Calculated properties

HfZr3V4Ge4 in I4mm
functional: r²SCAN
formation energy: -0.74 eV/atom

GeSi10C in P3m1, trigonal, +0.75% biaxial strain in the (11-20) plane
functional: r2SCAN+rVV10
computed band gap: 0.00 eV

LuCuGe in P63mc
functional: PET-MAD-S 1.6 (machine-learned potential)
bulk modulus: 93 GPa

LuHBr2 in P6_3/mmc, hexagonal
functional: r2SCAN+D3(BJ)
volume: 21.0 Å³/atom

AuSnSb2 in Cmmm, orthorhombic, at 0.5 GPa
functional: PET-OMat-S (machine-learned potential)
volume: 26.4 Å³/atom

SnC2N2Se2 in P-1, triclinic
functional: r2SCAN+rVV10
hole mass (harmonic mean over directions): 0.649 m_e

Al7P4As3 in R3
functional: SevenNet-l3i5 (machine-learned potential)
elastic constant C44: 32.27 GPa
highest zone-centre vibration of the computed cell: 408.4 cm⁻¹
Poisson's ratio (Hill average): 0.300
Vickers hardness (empirical estimate): 5.580 GPa
longitudinal speed of sound in a polycrystal: 6.650 km/s
transverse speed of sound in a polycrystal: 3.557 km/s

TaNbCN in P6_3mc, hexagonal
functional: PBEsol
computed band gap: 0.00 eV

La2Ag3In in Cm
functional: PET-OMat-S (machine-learned potential)
remark: without LO-TO splitting
highest zone-center phonon frequency: 147 cm-1

Sn2S3Se in C2/m
functional: HSE06+D3(BJ)
volume: 22.8 Å³/atom

CdMgSTe in Pmm2, orthorhombic
functional: TM
volume: 28.3 Å³/atom

Sc4InGaC2 in P-6m2, hexagonal
functional: r2SCAN+SOC
volume: 17.9 Å³/atom

CoPS in Pmn2_1, orthorhombic
functional: HSE06
remark: without LO-TO splitting
highest zone-center phonon frequency: 504 cm-1

MgCd2Zn2S5 in Imm2
functional: TM
hole mass (harmonic mean over directions): 0.503 m_e

CsNa2Bi in Pmmn, orthorhombic
functional: PBEsol
elastic Debye temperature: 117.8 K

NbAg5 in P4/mmm, tetragonal
functional: r²SCAN
volume: 17.3 Å³/atom

Ga3NAs2 in I-4m2, tetragonal, +1% biaxial strain in the (001) plane
functional: MS-PBEl
energy relative to the unstrained cell: 1.547 meV/atom
mean in-plane stress, positive in tension: 1.058 GPa

Rb3K3TeS2Se3 in R3, rhombohedral
functional: r²SCAN
volume: 37.2 Å³/atom

LaY2Ga in Pmm2, orthorhombic
functional: PBEsol
Poisson's ratio (Hill average): 0.339
longitudinal speed of sound in a polycrystal: 3.188 km/s
transverse speed of sound in a polycrystal: 1.575 km/s
elastic Debye temperature: 174.6 K

K5AuO2Se in P4/mmm, tetragonal
functional: HSE03+SOC
mean electron effective mass: 0.89 m_e

CaLiSn in I4/mmm, tetragonal, on the lattice of CaLiBi
functional: r²SCAN
lowest optical phonon at the zone centre (negative if imaginary): 58.81 cm⁻¹

RbKHgP in P63mc
functional: r²SCAN
volume: 31.4 Å³/atom

ZnSiN2 in I-42d, tetragonal
functional: HSE06
computed band gap: 4.58 eV

GaAl4P4Sb in R3m, rhombohedral
functional: PBEsol
remark: doubtful: two programs disagree under PBEsol
mean lattice thermal conductivity at 300 K: 22.15 W/(m K)
lattice thermal conductivity across the c axis at 300 K: 28.52 W/(m K)
lattice thermal conductivity along the c axis at 300 K: 9.418 W/(m K)
mean lattice thermal conductivity at 300 K with a single isotope of each element: 22.43 W/(m K)

Li2HfF6 in P-31m, trigonal
functional: PBEsol
lowest optical phonon at the zone centre (negative if imaginary): 157.3 cm⁻¹
mean lattice thermal conductivity at 300 K: 3.009 W/(m K)
lattice thermal conductivity across the c axis at 300 K: 2.724 W/(m K)
mean lattice thermal conductivity at 300 K with a single isotope of each element: 3.013 W/(m K)

HfNbSi2C4 in P3m1, -1.5% biaxial strain in the (0001) plane
functional: MACE-MPA-0 (machine-learned potential)
volume: 12.7 Å³/atom

Li2AlF5 in P4/mmm, tetragonal
functional: sX-LDA
remark: doubtful: the cell isn't fully relaxed
volume: 11.1 Å³/atom

BaLaCa2Pt in P4/mmm, on the lattice of BaSrCa2Pt
functional: PBEsol
phonon-limited resistivity at 300 K: 48.2 μΩ cm

InGa3BAs5 in R3m, rhombohedral, on the lattice of InGa3BP5
functional: r²SCAN
density of states within about 0.2 eV of the Fermi level: 0.024 states/eV per atom

ScCu2GaO4 in P-3m1, at 12 GPa
functional: HSE06
computed smallest direct gap: 3.777 eV

HfZr2TiO8 in Cmmm
functional: DD-PBE0
computed smallest direct gap: 4.247 eV

Ca4N2ClI in R-3m, rhombohedral
functional: HSE06
lattice constant a: 3.728 Å
lattice constant c: 41.67 Å
density: 3.482 g/cm³
mean distance to the nearest neighbour: 2.632 Å
shortest distance from Cl to its first shell of neighbours: 2.982 Å
longest distance from Cl to its first shell of neighbours: 2.982 Å